{"compound": "bare monoclinic HfO2(001)", "system": "O atom (bonded to Ru, and to O and Hf of the surface) of intact adsorbed RuO4, coverage 0.95 per nm²", "method": "r2SCAN on r2SCAN+rVV10 geometries", "remark": "the surface is metastable, as it has a lower form; a bond of the surface opens; less sure, as electrons probably drifted into a level that the hole pulls down", "q_Bader(O) with the core hole (hole charge included) [e]": -0.35, "core-hole-induced increase in the adsorbate's Bader electron count (overestimates CT)": 0.60}